dissociative ionization of gaseous ZrCl(OH)2 by electron impact to give ZrCl(OH) + OH⁺ + 2 e⁻; B2GP-PLYP-D3(BJ)//ωB97X-D3(BJ) (remark: not checked against measurements; a ground state's spin is unsure); thermochemical threshold at 0 K: 18.66 eV
gas-phase ion-pair formation e⁻ + InMe2 → InMe⁺ + CH3⁻ + e⁻; ωB97M-V//ωB97X-D3(BJ) (remark: not checked against measurements); thermochemical threshold at 0 K: 8.47 eV